Computed values

1. OH-terminated amorphous Al2O3 (7.2 OH nm⁻²), surface Al atom (bonded to 4 O, and to F of the adsorbate; 1.4 Å below the adsorbate-free surface's top heavy atom) beside reacted MoF6 (split into F5MoO (with O from the slab, with no bond to the surface) and F (on Al)), surface coverage 0.90 nm⁻²: HSE06 ΔSCF on r2SCAN+rVV10 geometries (remark: its lab check passed, but had no case like this; one small patch, and a learned potential made the glass; the surface is metastable, as it has a lower form; includes a rearrangement of the slab; its calibration, in a metal, may not carry over; other products may be lower) aluminum 2p3/2 ionisation energy referred to the adsorbate-free surface's vacuum level after calibration against a single measured line 79.56 eV